Compound & Symmetry & System & Method & Remark & Result \\
\hline
Na2AgTaO4 & P2/c & - & r2SCAN & - & rigidity modulus 37.5 GPa; elastic modulus 96.5 GPa \\
zirconium monogermanide (ZrGe) & Cmcm & element: Ge & PBEsol, harmonic & - & PBEsol rms displacement of Ge along one axis at 298 K 0.072 Å \\
Ca3PtN & Cmcm & - & r2SCAN+rVV10 & - & formation energy per atom -0.86 eV/atom \\
La3ScSb3Te2 & P63/mcm & - & r2SCAN+rVV10 & - & magnetization M 0.00 μ_B/atom \\
lithium hexafluorotantalate (LiTaF6) & R-3 & - & HSE06, on the structure from r2SCAN & - & ε_∞ (HSE06) 2.07 \\
LiPtO2 & C2/m & - & r2SCAN & - & largest atomic magnetic moment 0.27 Bohr magnetons; magnetization 0.00 T; energy of the lowest non-ferromagnetic order relative to the ferromagnetic state -100 meV per magnetic atom \\
Th(SO4)2 & P4/nnc & - & r2SCAN & without LO-TO splitting & highest phonon wavenumber at q = 0 (without LO–TO splitting) 1266 cm^-1 \\
Ge2TeO6 & P-31m & - & r2SCAN & - & effective mass of electrons 0.80 m₀ \\
Sr2Au3Zn & Pmm2 & - & r2SCAN+rVV10 & - & width of the energy window where the principal components of Re ε differ in sign 0.00 eV; CIELAB chroma 4; L* 75; redness (a*) 0.00; b* (yellowness/blueness) -4; minimum plasma energy over polarizations 3.91 eV \\
CsSb3O4I2 & P1 & wavelength: 1064 & crystal optics for second-harmonic generation (r2SCAN's bands, shifted to HSE06's gap) & - & Poynting-vector walk-off ρ (optimal PM direction, λ = 1064 nm) 2.6 °; optical birefringence at 1064 nm 0.182; shortest phase-matching SHG output wavelength 445 nm \\
PdPtCl6 & P-1 & - & HSE06 & - & computed electronic band gap 1.25 eV \\
Ac3BeAlS7 & P63 & - & r2SCAN & - & density 5.38 g/cm³; formation energy ΔE_cp relative to the most competing phases 65 meV atom⁻¹; crystal binding energy relative to isolated atoms 5.24 eV/atom \\
AgHg2GaTe4 & Pmn21 & - & r2SCAN with spin-orbit coupling & - & Rashba parameter at the conduction band minimum (r2SCAN) 0.96 eV Å; proportion of conduction band edge spin polarization along one axis, r2SCAN meta-GGA 74 %; overall uniaxial spin fraction at the conduction band minimum in r²SCAN 74 %; valley splitting at the valence band maximum (r2SCAN) 0.000 meV \\
Li2Al & Cmcm & - & PBEsol & - & λ_ep⟨(ħω)²⟩ 281 meV²; logarithmic average phonon frequency ω_log 23.3 meV \\
Zr3O3N2 & Cmcm & - & r2SCAN & - & computed Kane energy E_P of the lowest direct interband transition 1.68 eV \\
Mg8SiTe & P4mm & - & r2SCAN & - & flat-surface solar absorptance 21 %; plasmonic figure of merit −ε′/ε″ at 633 nm 1.36; spectral reflectance at 633 nm 80 %; visible light transmittance of a film 10 nm thick 25 %; reflectance contrast between polarisations at 633 nm 5 points \\